Ti2NbSb [Ama2], -1.5% biaxial strain in the (001) plane by r2SCAN meta-GGA → DOS within ~0.2 eV of EF 1.212 states/eV per atom, strain energy Es 4.288 meV atom⁻¹, average in-plane stress (σxx + σyy)/2 (tensile > 0) -2.716 GPa
Si5CSn4 [R3m], +1% biaxial strain in the (11-20) plane, other dimensions held by DFT-LDA → DOS within ~0.2 eV of EF 0.083 states/eV per atom
monteponite (CdO), -0.8% (001) biaxial strain by DFT-LDA → DOS within ~0.2 eV of EF 0.210 states/eV per atom, average band velocity magnitude at EF 2.276 10⁵ m/s, strain energy Es 1.422 meV atom⁻¹, average in-plane stress (σxx + σyy)/2 (tensile > 0) -2.181 GPa
Hf5Ni3 [No. 123] by DFT-LDA → DOS within ~0.2 eV of EF 0.900 states/eV per atom
U2TlSe6 [No. 71], +3.6% (001) biaxial strain by r2SCAN meta-GGA → DOS within ~0.2 eV of EF 0.346 states/eV per atom, spin polarisation of the electronic states near the Fermi level 55.36 %, largest on-site spin moment 2.068 μ_B
Fe2Se3 [No. 148] by DFT (PBEsol) → DOS within ~0.2 eV of EF 1.111 states/eV per atom, spin polarisation of the electronic states near the Fermi level -26.23 %, largest on-site spin moment 1.537 μ_B, magnetocrystalline anisotropy per atom (positive favours an easy axis over an easy plane) 0.041 meV atom⁻¹, magnetocrystalline anisotropy constant K (K > 0 for an easy axis) 0.407 MJ/m³, orbital part of the moment on the most strongly magnetic element 0.064 μ_B
WFe3 [P4/mmm] by DFT (PBEsol) → DOS within ~0.2 eV of EF 0.732 states/eV per atom, average band velocity magnitude at EF 3.089 10⁵ m/s, spin polarisation of the electronic states near the Fermi level 25.83 %, largest on-site spin moment 2.526 μ_B
AuGaTeSe [No. 99] by rev-vdW-DF2 → DOS within ~0.2 eV of EF 0.362 states/eV per atom
Co2GaGe [No. 225] by DFT (PBEsol) → DOS within ~0.2 eV of EF 0.416 states/eV per atom, average band velocity magnitude at EF 4.549 10⁵ m/s, spin polarisation of the electronic states near the Fermi level 26.35 %, largest on-site spin moment 0.615 μ_B, magnetocrystalline anisotropy per atom (positive favours an easy axis over an easy plane) 0.000 meV atom⁻¹, magnetocrystalline anisotropy constant K (K > 0 for an easy axis) 0.000 MJ/m³
MgNi2O3 [No. 65] by SCAN+rVV10 → DOS within ~0.2 eV of EF 0.249 states/eV per atom, spin polarisation of the electronic states near the Fermi level 5.05 %, largest on-site spin moment 0.760 μ_B
C15 NbCo2, -3.6% uniaxial deformation along [111] by DFT (PBEsol) (remark: doubtful: the average over energy may be far from the value at the Fermi level itself, and can even change the other way) → DOS within ~0.2 eV of EF 1.550 states/eV per atom
Ba2ReNiO6 [No. 225], in the Ba2UNiO6 lattice by HSE06 hybrid DFT → DOS within ~0.2 eV of EF 0.399 states/eV per atom, spin polarisation of the electronic states near the Fermi level 100 %, largest on-site spin moment 1.789 μ_B [experiment: unstrained Ba2ReNiO6 (six-layer hexagonal, P3m1): ordered moment 1.6 μB (for Ni, along c, neutron powder diffraction)]
Co2AlSi2 [No. 164], -3% (0001) biaxial strain by AM05 → DOS within ~0.2 eV of EF 0.259 states/eV per atom
rocksalt GaTe, -0.5% uniaxial deformation along [110] by HSE06 hybrid DFT → DOS within ~0.2 eV of EF 0.387 states/eV per atom, average band velocity magnitude at EF 11.65 10⁵ m/s
face-centered cubic Ta by vdW-DF-cx → DOS within ~0.2 eV of EF 1.195 states/eV per atom, average band velocity magnitude at EF 5.780 10⁵ m/s
Fe2Pt3Ni2 [No. 8] by DFT (PBEsol) → DOS within ~0.2 eV of EF 1.064 states/eV per atom, spin polarisation of the electronic states near the Fermi level -44.69 %, largest on-site spin moment 2.869 μ_B